RbBaI3 (rubidium barium iodide) (No. 62) was studied in PET-MAD-S 1.6 (machine-learned potential), where its Debye temperature from elastic constants equals 109.9 K. Ge2PbSiN4O2 (No. 1) was studied in MACE-MPA-0+D3(BJ) (machine-learned potential), where its Debye temperature from elastic constants equals 350.2 K. Within PET-MAD-S 1.6 (machine-learned potential), Hg4Se3S (No. 215) is found to have a Debye temperature from elastic constants of 142.8 K. Within PBEsol, ScInN2 (Pmmn) is found to have a Debye temperature from elastic constants of 604.5 K. Within GFN1-xTB (tight binding), zinc blende SiGe is found to have a Debye temperature from elastic constants of 384.0 K. Si6GeC3Sn2 (Cm) was studied in PET-OMat-S (machine-learned potential), where its Debye temperature from elastic constants equals 430.7 K. HfCoSi (hafnium cobalt silicide) (No. 216) was studied in PBEsol, where its Debye temperature from elastic constants equals 309.4 K. Within SevenNet-0 (machine-learned potential), CdZn5S2O4 (No. 156) is found to have a Debye temperature from elastic constants of 312.6 K. Cd2SeS (No. 123) was studied in PBE, where its Debye temperature from elastic constants equals 262.4 K. Within PET-OMat-S (machine-learned potential), W2Co3Ir intermetallic (No. 166) is found to have a Debye temperature from elastic constants of 391.5 K. Sr3Ca3Au2Zn2 (Amm2) was studied in PET-OMAD-S (machine-learned potential), where its Debye temperature from elastic constants equals 176.1 K. In2AlGaAsSb3 (No. 38) was studied in PBEsol (remark: doubtful), where its Debye temperature from elastic constants equals 229.6 K.